Computed values

LAK on r2SCAN geometries run on non-crystalline InGaZnO4, In atom (neighbours O at 2.13, 2.13, 2.14 and 2.16 Å; H at 1.78 Å; nearest metal Zn at 2.99 Å; 1.78 Å from the defect) at an O vacancy holding two H (charge 0; as two H on metals; the missing O was bonded to 1 In, 1 Ga and 1 Zn; nearest metals Ga at 1.9 Å, Zn at 2.3 Å, In at 2.5 Å, Ga at 2.8 Å and Ga at 3.1 Å) (remark: such values missed their lab check, which had only other elements; a learned potential made the glass; includes a lasting rearrangement of the glass) finished: quadrupole coupling C_Q of ¹¹⁵In = 269 MHz, field-gradient asymmetry η = 0.71
LAK on r2SCAN geometries run on amorphous In-Ga-Zn oxide (In:Ga:Zn = 2:2:1), Ga atom (bonded to 5 O; 3.98 Å from the defect) at interstitial H (charge +1; as a hydroxyl; nearest metals Zn at 2.5 Å, Zn at 2.6 Å, Ga at 2.7 Å, In at 2.7 Å and In at 2.9 Å) (remark: such values missed their lab check; a learned potential made the glass) finished: quadrupole coupling C_Q of ⁷¹Ga = -17.2 MHz
transition-state theory on r2SCAN+rVV10 run on a-SiO2 (4.1 OH/nm²), reaction O-H* + Ru(EtCp)(dmpd) → O-Ru(EtCp)* + Hdmpd (Ru(EtCp)(dmpd) = (2,4-dimethylpentadienyl)(ethylcyclopentadienyl)ruthenium) at a full inhibitor layer of bis(dimethylamino)dimethylsilane (bound by SiMe2(NMe2)2 + H* → SiC4H12N* + C2H7N; 2.1 per nm²), 1.45 nm² cell, gas at 10 Pa (remark: not checked against measurements; one patch of a glass that a learned potential made; the slab has a lower form; with estimated vibrations) finished: log10 of the rate constant of desorption of the gaseous product in s⁻¹ (250 °C) = 6.1, log10 of the reaction probability per collision (250 °C) = -15.0
B2GP-PLYP-D3(BJ)//ωB97X-D3(BJ) run on electron-impact cracking of RhCl2 gas to RhCl⁺ + Cl + 2e⁻ (remark: not checked against measurements) finished: thermochemical threshold energy at 0 K = 12.03 eV
ωB97M-V//ωB97X-D3(BJ) run on fragmentation of gaseous InOF⁺ to InF⁺ and a neutral O atom (remark: not checked against measurements) finished: dissociation energy at 0 K = 2.20 eV
HSE06 on r2SCAN geometries run on amorphous indium-zinc oxide (1:3 In:Zn), O atom (bonded to 2 In and 2 Zn; 3.15 Å from the defect) at interstitial H (charge -1; as a hydroxyl; nearest metals Zn at 2.2 Å, In at 2.4 Å, Zn at 2.5 Å, In at 2.6 Å and Zn at 2.6 Å) (remark: such values missed their lab check; a learned potential made the glass; it may ionize in a larger cell; metals trap two of the electrons, and in HSE06 such forms are almost never as stable as charge +1; includes a lasting rearrangement of the glass) finished: quadrupole coupling C_Q of ¹⁷O = 3.65 MHz
PBEsol run on a single Ru adatom on Ru(0001), with a quarter layer of O in hcp hollows (2×2), including any reaction with the surface (remark: the same calculation in r2SCAN+rVV10 missed its lab check; it reacts with the surface, and a lower structure may well be missing) finished: binding energy against the free atom (positive if bound) = 5.09 eV
HSE06 run on bixbyite In2O3, nitrogen interstitial (N_i), charge +1, spin 1, about C1 symmetry, nucleus: O with 1 N at 1.25 Å and 2 In at 2.19 to 2.36 Å, part of the defect, 1.25 Å from the atom with the most spin finished: isotropic ¹⁷O hyperfine coupling a = -28.8 MHz, axial ¹⁷O hyperfine coupling b (A∥ = a + 2b) = 29.0 MHz, quadrupole coupling eQVzz/h of ¹⁷O = -7.04 MHz, field-gradient asymmetry η = 0.34, net spin on the atom (in its Voronoi cell) = 0.619 electrons, net s spin on the atom (in its PAW sphere) = 0.010 electrons
PBE0-D3(BJ)//ωB97X-D3(BJ) run on cleavage of the GaF2(C2H4)–F bond in gas-phase GaF3(C2H4) (remark: not checked against measurements) finished: bond dissociation energy at 0 K = 4.98 eV
ωB97M-V/SMD//B3LYP-D4 with 12 explicit outer waters run on dissociation of aqueous C3H8NO3⁺ into H⁺ and C3H7NO3, ligand, in any protonation state: L-serinate (remark: the method's mean absolute error on like measurements is 1.1 log units) finished: pKa at 25 °C = 2.8, standard Gibbs energy of reaction at 25 °C = 15.9 kJ/mol
a collision-limit estimate on ωB97M(2)//PBE0-D3(BJ) run on gas-phase reaction Cu(hfac)2(NH2Me) → Cu(hfac)2 + MeNH2, hfac: hexafluoroacetylacetonato (remark: not checked against measurements) finished: log10 of an upper bound on the high-pressure rate constant in s⁻¹ (200 °C) = 9.2, log10 of an upper bound on the high-pressure rate constant in s⁻¹ (300 °C) = 10.7, log10 of an upper bound on the high-pressure rate constant in s⁻¹ (400 °C) = 11.7
r²SCAN run on RuAl (Pm-3m, no. 221), interstitial oxygen diffusion (remark: not checked against measurements) finished: migration barrier for diffusion in three dimensions (without zero-point energy) = 1.75 eV, migration barrier for diffusion in three dimensions (with zero-point energy) = 1.73 eV
harmonic transition-state theory on optB88-vdW//rev-vdW-DF2 run on surface reaction WO2Cl2(ads) + H(ads) → WO2Cl(ads) + HCl(ads) on W(110) (remark: the same calculation in rev-vdW-DF2 missed its lab check on barriers; a pose with a barely broken bond is lower; probably too high; no saddle, and the path may rise further) finished: log10 of the forward rate constant in s⁻¹ (200 °C, per site at unit coverages) = -7.5, log10 of the forward rate constant in s⁻¹ (300 °C, per site at unit coverages) = -3.5, log10 of the forward rate constant in s⁻¹ (400 °C, per site at unit coverages) = -0.7
r2SCAN+rVV10//rev-vdW-DF2 run on the reaction Ni(CH2CHCH2)2(g) + 2 SiH2I2(g) → NiSi2(s) + 3 C2H2(g) + 4 H2(g) + 2 I2(g) (remark: this method missed its lab check, putting depositions too far uphill) finished: electronic reaction energy = 8.23 eV, reaction free energy with each gas at 1 bar (200 °C) = 3.90 eV, reaction free energy with each gas at 1 bar (300 °C) = 3.14 eV, reaction free energy with each gas at 1 bar (400 °C) = 2.37 eV
scalar-relativistic LDA run on two-atom system of uncharged Mo and Ta in free space, lowest electronic state found, relative to the separate atoms (remark: not checked against measurements; lacks spin-orbit coupling, which matters here) finished: interaction energy (1.8 Å apart) = -4.692 eV, interaction energy (2 Å apart) = -6.200 eV
r2SCAN on HSE06 geometries run on anatase TiO2, vacancy–aluminum complex (VO–AlTi), charge +2, spin 1/2, about C1 symmetry, nucleus: O with 3 Ti at 1.93 to 2.00 Å, 2.71 Å from the atom with the most spin (remark: the defect's images may have set the spin's place) finished: quadrupole coupling eQVzz/h of ¹⁷O = -0.98 MHz, net spin on the atom (in its Voronoi cell) = 0.047 electrons